{"compound": "rhombohedral Sn₂Pb₃S₃Se₂", "space_group": "R3̄m, #166", "method": "HSE06", "E_f [eV atom⁻¹]": -0.49}
{"compound": "tetragonal Rh₂PdZn₃", "space_group": "P4/mmm, #123", "system": "(100) in-plane biaxial strain of +0.5%", "method": "PBEsol", "V/N [Å3/atom]": 13.3}